orthorhombic AgGaTeSe (I2_12_12_1) was studied in r2SCAN+rVV10, where its EFG V_zz (Ag) equals 3.72 ×10²¹ V/m², its EFG asymmetry (Ag) equals 0.50, its EFG V_zz (Ga) equals -0.50 ×10²¹ V/m², its EFG asymmetry (Ga) equals 0.48, its Ga quadrupolar coupling constant C_Q (absolute value) equals 2.08 MHz and its frequency of the uppermost Ga NQR line equals 1.08 MHz.

Within DFT (r2SCAN), monoclinic La3IrIn (P2_1/m) is found to have an EFG V_zz (In) of -2.87 ×10²¹ V/m², an EFG asymmetry (In) of 0.29, an In quadrupolar coupling constant C_Q (absolute value) of 53.7 MHz and a frequency of the uppermost In NQR line of 8.88 MHz.

tetragonal BaCu2GaSe4 (I-42m) was studied in DFT (r2SCAN), where its EFG V_zz (Se) equals -25.0 ×10²¹ V/m² and its EFG asymmetry (Se) equals 0.01.

Within DFT (r2SCAN), orthorhombic Au3GaSi (Cmcm) is found to have an EFG V_zz (Ga) of -4.68 ×10²¹ V/m², an EFG asymmetry (Ga) of 0.12, a Ga quadrupolar coupling constant C_Q (absolute value) of 19.4 MHz, a frequency of the uppermost Ga NQR line of 9.70 MHz, an EFG V_zz (Si) of 2.51 ×10²¹ V/m² and an EFG asymmetry (Si) of 0.18.

monoclinic Na2(H6TeO6)(SO4) (Cc) was studied in DFT (r2SCAN), where its EFG V_zz (Te) equals -4.84 ×10²¹ V/m², its EFG asymmetry (Te) equals 0.63, its EFG V_zz (S) equals 1.20 ×10²¹ V/m², its EFG asymmetry (S) equals 0.82, its S quadrupolar coupling constant C_Q (absolute value) equals 2.01 MHz and its frequency of the uppermost S NQR line equals 1.11 MHz.

orthorhombic SrNiIn4 (Cmcm) was studied in DFT (r2SCAN), where its EFG V_zz (Sr) equals 3.36 ×10²¹ V/m², its EFG asymmetry (Sr) equals 0.35, its Sr quadrupolar coupling constant C_Q (absolute value) equals 24.8 MHz, its frequency of the uppermost Sr NQR line equals 4.09 MHz, its EFG V_zz (Ni) equals -1.14 ×10²¹ V/m² and its EFG asymmetry (Ni) equals 0.19.

tetragonal Ba3Bi2O7 (I4/mmm) was studied in DFT (r2SCAN), where its EFG V_zz (Bi) equals -10.3 ×10²¹ V/m², its EFG asymmetry (Bi) equals 0.00, its Bi quadrupolar coupling constant C_Q (absolute value) equals 105 MHz and its frequency of the uppermost Bi NQR line equals 17.6 MHz.

PrAsS (Pnma) was studied in DFT (r2SCAN), where its EFG V_zz (As) equals -31.0 ×10²¹ V/m², its EFG asymmetry (As) equals 0.25, its As quadrupolar coupling constant C_Q (absolute value) equals 233 MHz, its frequency of the uppermost As NQR line equals 118 MHz, its EFG V_zz (S) equals -2.40 ×10²¹ V/m² and its EFG asymmetry (S) equals 0.29.

Within r2SCAN+rVV10, InAs2Se6 (C2/c) is found to have an EFG V_zz (In) of 5.58 ×10²¹ V/m², an EFG asymmetry (In) of 0.47, an In quadrupolar coupling constant C_Q (absolute value) of 104 MHz, a frequency of the uppermost In NQR line of 17.0 MHz, an EFG V_zz (As) of -14.6 ×10²¹ V/m² and an EFG asymmetry (As) of 0.93.

Within DFT (r2SCAN), triclinic Sc13Ga2 (P-1) is found to have an EFG V_zz (Ga) of -2.57 ×10²¹ V/m², an EFG asymmetry (Ga) of 0.32, a Ga quadrupolar coupling constant C_Q (absolute value) of 10.6 MHz and a frequency of the uppermost Ga NQR line of 5.41 MHz.

C6H4O2NCl (P-1) was studied in r2SCAN+rVV10, where its EFG V_zz (N) equals -9.48 ×10²¹ V/m², its EFG asymmetry (N) equals 0.16, its N quadrupolar coupling constant C_Q (absolute value) equals 4.68 MHz, its frequency of the uppermost N NQR line equals 3.70 MHz, its EFG V_zz (Cl) equals 33.9 ×10²¹ V/m² and its EFG asymmetry (Cl) equals 0.17.

tetragonal LaAgSn2 (P4/nmm) was studied in DFT (r2SCAN), where its EFG V_zz (La) equals 3.63 ×10²¹ V/m², its EFG asymmetry (La) equals 0.00, its La quadrupolar coupling constant C_Q (absolute value) equals 18.1 MHz, its frequency of the uppermost La NQR line equals 3.87 MHz, its EFG V_zz (Ag) equals -1.67 ×10²¹ V/m² and its EFG asymmetry (Ag) equals 0.00.

Within DFT (r2SCAN), rhombohedral YScO2 (R-3m) is found to have an EFG V_zz (O) of -1.78 ×10²¹ V/m², an EFG asymmetry (O) of 0.00, an O quadrupolar coupling constant C_Q (absolute value) of 1.10 MHz and a frequency of the uppermost O NQR line of 0.331 MHz.

tetragonal BiPdIrO6 (P4_2nm) was studied in DFT (r2SCAN), where its EFG V_zz (Bi) equals 18.0 ×10²¹ V/m², its EFG asymmetry (Bi) equals 0.00, its Bi quadrupolar coupling constant C_Q (absolute value) equals 183 MHz and its frequency of the uppermost Bi NQR line equals 30.5 MHz.

K2(H6TeO6)(NO3)2·2H2O (P21/c) was studied in DFT (r2SCAN), where its EFG V_zz (K) equals 0.69 ×10²¹ V/m², its EFG asymmetry (K) equals 0.64, its K quadrupolar coupling constant C_Q (absolute value) equals 1.01 MHz, its frequency of the uppermost K NQR line equals 0.540 MHz, its EFG V_zz (N) equals 0.42 ×10²¹ V/m² and its EFG asymmetry (N) equals 0.39.

Within DFT (r2SCAN), tetragonal MgTa2Pt9 (P4/mmm) is found to have an EFG V_zz (Mg) of 0.35 ×10²¹ V/m², an EFG asymmetry (Mg) of 0.00, a Mg quadrupolar coupling constant C_Q (absolute value) of 1.71 MHz, a frequency of the uppermost Mg NQR line of 0.512 MHz, an EFG V_zz (Ta) of -0.73 ×10²¹ V/m² and an EFG asymmetry (Ta) of 0.00.

Within DFT (r2SCAN), hexagonal Sc3RuGa3Si2 (P-62m) is found to have an EFG V_zz (Sc) of 1.59 ×10²¹ V/m², an EFG asymmetry (Sc) of 0.72, a Sc quadrupolar coupling constant C_Q (absolute value) of 8.48 MHz, a frequency of the uppermost Sc NQR line of 1.72 MHz, an EFG V_zz (Ru) of 3.28 ×10²¹ V/m² and an EFG asymmetry (Ru) of 0.00.

Within DFT (r2SCAN), Sc2HfZr (R3m) is found to have an EFG V_zz (Hf) of 13.3 ×10²¹ V/m², an EFG asymmetry (Hf) of 0.00, a Hf quadrupolar coupling constant C_Q (absolute value) of 1085 MHz, a frequency of the uppermost Hf NQR line of 233 MHz, an EFG V_zz (Zr) of 4.53 ×10²¹ V/m² and an EFG asymmetry (Zr) of 0.00.

Within DFT (r2SCAN), Ta2NiPd9 (P4/mmm) is found to have an EFG V_zz (Ta) of -2.10 ×10²¹ V/m², an EFG asymmetry (Ta) of 0.03, a Ta quadrupolar coupling constant C_Q (absolute value) of 161 MHz, a frequency of the uppermost Ta NQR line of 34.5 MHz, an EFG V_zz (Ni) of -8.58 ×10²¹ V/m² and an EFG asymmetry (Ni) of 0.02.

Within DFT (r2SCAN), orthorhombic CoRh2Te2 (Ibam) is found to have an EFG V_zz (Co) of 5.40 ×10²¹ V/m², an EFG asymmetry (Co) of 0.65, a Co quadrupolar coupling constant C_Q (absolute value) of 54.9 MHz, a frequency of the uppermost Co NQR line of 11.2 MHz, an EFG V_zz (Rh) of 5.90 ×10²¹ V/m² and an EFG asymmetry (Rh) of 0.43.

Ti3SnO (Pm-3m) was studied in DFT (r2SCAN), where its EFG V_zz (Ti) equals -2.79 ×10²¹ V/m², its EFG asymmetry (Ti) equals 0.00, its Ti quadrupolar coupling constant C_Q (absolute value) equals 16.7 MHz, its frequency of the uppermost Ti NQR line equals 3.57 MHz, its EFG V_zz (Sn) equals 0.00 ×10²¹ V/m² and its EFG V_zz (O) equals 0.00 ×10²¹ V/m².

rhombohedral Nb3Mo3Si2 (R32) was studied in DFT (r2SCAN), where its EFG V_zz (Nb) equals 6.95 ×10²¹ V/m², its EFG asymmetry (Nb) equals 0.04, its Nb quadrupolar coupling constant C_Q (absolute value) equals 53.8 MHz, its frequency of the uppermost Nb NQR line equals 8.97 MHz, its EFG V_zz (Mo) equals 10.5 ×10²¹ V/m² and its EFG asymmetry (Mo) equals 0.02.

monoclinic RbTlSiSe2S (C2/m) was studied in r2SCAN+rVV10, where its EFG V_zz (Si) equals 2.13 ×10²¹ V/m², its EFG asymmetry (Si) equals 0.89, its EFG V_zz (S) equals -11.6 ×10²¹ V/m², its EFG asymmetry (S) equals 0.66, its S quadrupolar coupling constant C_Q (absolute value) equals 19.5 MHz and its frequency of the uppermost S NQR line equals 10.4 MHz.

tetragonal Ca2YRh4Sb3 (P-4m2) was studied in DFT (r2SCAN), where its EFG V_zz (Ca) equals 0.91 ×10²¹ V/m², its EFG asymmetry (Ca) equals 0.29, its Ca quadrupolar coupling constant C_Q (absolute value) equals 0.903 MHz, its frequency of the uppermost Ca NQR line equals 0.192 MHz, its EFG V_zz (Y) equals 8.08 ×10²¹ V/m² and its EFG asymmetry (Y) equals 0.00.